Simulation summary

GeSi<sub>2</sub>P<sub>4</sub> (space group C2/m) | r²SCAN+rVV10 | calculated band gap: 0.9 eV
B<sub>24</sub>As<sub>3</sub>P (space group R3m) | hybrid DFT (HSE06) | calculated band gap: 3.4 eV
Bi2MgO6 (space group P42/mnm) | hybrid DFT (HSE06) | calculated band gap: 1.1 eV; vs expt.: optical gap 1.61 eV (diffuse reflectance)
PdCuC (space group P-3) | DFT (r2SCAN) | calculated band gap: 0.0 eV
BeGeW<sub>2</sub>Te<sub>6</sub> (space group P312) | r²SCAN+rVV10 | calculated band gap: 0.7 eV
Ag<sub>2</sub>AlO(BO<sub>3</sub>) (space group P2<sub>1</sub>/c) | DFT (r2SCAN) | calculated band gap: 1.6 eV
Fe<sub>3</sub>H (space group P4/nmm) | DFT (r2SCAN) | calculated band gap: 0.0 eV
KSbSeS (space group P21/m) | hybrid DFT (HSE06) | calculated band gap: 0.6 eV
Cr<sub>2</sub>SnSe<sub>5</sub> (space group P-1) | r²SCAN+rVV10 | calculated band gap: 0.2 eV
Cu<sub>2</sub>ZnMn<sub>3</sub>O<sub>8</sub> (space group P4<sub>3</sub>32) | HSE06+D3 | calculated band gap: 1.3 eV
ThFe<sub>2</sub>SnC (space group Cmcm) | DFT (r2SCAN) | calculated band gap: 0.0 eV
Ta<sub>4</sub>W (space group I4/m) | DFT (r2SCAN) | calculated band gap: 0.0 eV
β-LiPb | DFT (r2SCAN) | calculated band gap: 0.0 eV
TiVN<sub>2</sub> (space group R-3m), no spin | DFT (r2SCAN) | calculated band gap: 0.0 eV
Ag<sub>3</sub>CuTeS (space group P1) | HSE06+D3 | calculated band gap: 0.4 eV
P<sub>2</sub>S<sub>7</sub> (space group P-1) | hybrid DFT (HSE06) | calculated band gap: 2.7 eV